{"formula": "KAu2P2", "sg": "I4/mmm", "case": "on the lattice of KRh2P2", "xc": "DFT-PBEsol", "resistivity times mean free path, ρλ (along c) [10⁻¹⁶ Ω m²]": 22.32}
{"formula": "Ag2O3", "sg": "Fdd2, orthorhombic", "case": "+3% strain along [001], no Poisson relaxation", "xc": "DD-RSH-CAM+SOC", "calculated band gap [eV]": 2.3}